Computed values

* CsCuTeSe3 (P213): HSE theoretical band gap 2.26 eV